[PBEsol] (101)-oriented alpha-cristobalite SiO2 with 4.9 Q3 Si-OH surface sites per nm², band of the O-H stretch of hydrogen-bonded OH bonded to Hf and Si (one mode per cell) at the reacting site before the step O-HfBr3* + H → O-HfBr2* + HBr (earlier: HfBr4 binds at O-H and loses Br as HBr), cell area 1.6 nm² (remark: such values missed their lab check in r2SCAN+rVV10): harmonic frequency = 3237 cm^-1